DFT results

Task: estimate the r2SCAN + Kubo-Greenwood on PBEsol geometries result for random vacancies on the Al sublattice of trinickel aluminide (Pm-3m) (defect concentration 2.9 per 100 sites overall, 12% on the Al sublattice, FM starting configuration, frozen lattice, orientationally averaged, 1/ρ = 1/ρ_↑ + 1/ρ_↓) (remark: the extrapolation to zero broadening is over 20% unsure; spin mixing could raise it; spin-orbit coupling, which is left out, would probably raise it; any ferromagnetism of this host is weak, and may not be real; this functional tends to overestimate metals' moments).
Answer: ρ_res 22.4 μΩ-cm and ρ_res/c (c = defect concentration) 7.8 μΩ cm per % of sites

Q: What does hybrid DFT (HSE06) give for a Ni_Al center in wurtzite aluminium nitride (P6_3mc) (charge +1, spin 1, about C3v symmetry, nucleus: Al with 4 N at 1.87 to 1.94 Å, 3.13 Å from the atom with the most spin, mean of 3 alike) (remark: may be spin-contaminated; the isotropic part lacks core polarization)?
A: The a_iso(²⁷Al) is 7.51 MHz and the ²⁷Al dipolar hyperfine coupling b (A∥ = a_iso + 2b) is 0.52 MHz.

Q: What does DD-r2SCAN give for the Si_Ga–Cd_Ga pair in hexagonal gallium mononitride (most stable geometry for each charge state) (remark: not checked against measurements)?
A: The lowest principal value of the force dipole tensor at defect charge q = 0 (positive when it dilates the crystal) is 2.7 eV, the intermediate eigenvalue of the elastic dipole tensor in charge state 0 (positive for lattice expansion) is 3.1 eV and the maximum eigenvalue of the elastic dipole tensor Pij for q = 0 (positive = expansive) is 5.3 eV.

Q: What does r2SCAN+rVV10 give for a gain peak (mostly the twist of NH2 bonded to Hf and Si) in the infrared difference spectrum (after less before, reacting groups only, field normal to the surface, 20 cm-1 line width) of the step N-H* + Hf(NMe2)4 → N-Hf(NMe2)3* + HNMe2 on β-Si3N4(10-10) with NH2 and NH coverages of 4.5 and 4.5 nm⁻² (cell area 1.3 nm²) (remark: such values missed their lab check in r2SCAN+rVV10; the product may have lower forms)?
A: The band position (harmonic approximation) is 1080 cm⁻¹.

Task: estimate the r2SCAN + Boltzmann transport result for YCoSi2 (Cmcm) (remark: this method missed its lab check).
Answer: ρph along the a axis at 673 K 50.7 μΩ-cm, phonon-limited electrical resistivity along b at 673 K 178 μΩ-cm, c-axis phonon-limited resistivity at 673 K 39.1 μΩ-cm and ρph,avg at 673 K (average over directions) 58.9 μΩ-cm

Q: What does DD-RSH-CAM give for an Ar_i center in zinc blende aluminum monophosphide?
A: The r_min(Ar–Al), charge state q = 0 is 2.50 Å.

Q: What does hybrid DFT (HSE06) give for substitutional vanadium on the Zr site in m-zirconium(IV) oxide (charge -1, spin 1, about C1 symmetry, nucleus: Zr with 7 O at 2.08 to 2.27 Å, 3.42 Å from the atom with the most spin)?
A: The Voronoi spin population of the atom is 0.002 electrons, the l = 0 projected spin population in the atom's PAW sphere is 0.001 electrons and the d-orbital spin population in the atom's PAW sphere is 0.001 electrons.

Task: estimate the TASK on r2SCAN geometries result for AlAs:C (F-43m, N_C = 6.8×10²⁰ cm⁻³, 3.12% of As sites) (neutral dopants on a regular lattice, r2SCAN cell of the dopant-free crystal, SOC off) (remark: not checked against measurements).
Answer: Ω_cell × rms hole–dopant matrix element Mkk′ for k and k′ 0.55 Å⁻¹ apart at 0.17 eV from the band edge 56 eV Å³

Q: What does r2SCAN on HSE06 geometries give for a Ni_C center in carbon (Fd-3m) (charge -2, spin 1, about C3v symmetry, nucleus: C with 4 C at 1.53 to 1.55 Å, 3.92 Å from the atom with the most spin, mean of 6 alike) (remark: in a test radical the isotropic part was over 25% off the all-electron value)?
A: The ¹³C isotropic hyperfine parameter a_iso is 14.8 MHz and the axial component b of the carbon-13 hyperfine tensor (A∥ = a + 2b) is 1.37 MHz.

Task: estimate the HSE06 ΔSCF on r2SCAN+rVV10 geometries result for an O atom (bonded to O and 3 Ti of the surface) of adsorbed atomic O on OH-terminated anatase TiO2(001) (4.7 terminal OH nm⁻²) (at a coverage of 0.78/nm²) (remark: the real surface's full reconstruction is left out; a bond of the surface opens; less sure, as electrons probably drifted into a level that the hole pulls down).
Answer: BE(O 1s) relative to E_vac of the surface prior to adsorption (single-line experimental calibration) 538.49 eV and binding energy offset of the oxygen 1s photoemission peak from the substrate's own peak 2.74 eV

Q: What does PBEsol ΔSCF on r2SCAN+rVV10 geometries give for a C atom (in C9H22N3, which has no bond to the surface; bonded to H, N and 2 C; one of 2 alike) of reacted N,N'-diisopropyl-N'',N''-dimethylguanidine (turned into C9H22N3 (with H from the slab, with no bond to the surface)) on α-cristobalite SiO2(101) with 4.9 single silanols per nm² (coverage 0.61 per nm²) (remark: not checked against measurements; other products may be lower)?
A: The core-level C 1s binding-energy shift (relative to C bonded to H, N and 2 C in gaseous Hguan, a mean over 2 such atoms) is 0.94 eV.

Q: What does DFT (r2SCAN) give for a Ga atom (bonded to 4 O at 1.82 to 1.92 Å) (the lower in coupling of 2 such) in a-Ga-Zn-O (cation ratio Ga:Zn = 2:1) (melt-quench model no. 7, without defects) (remark: such values missed their lab check; a learned potential made the glass)?
A: The ⁷¹Ga NMR quadrupolar coupling parameter C_Q is -14.9 MHz and the electric-field-gradient (EFG) asymmetry η is 0.28.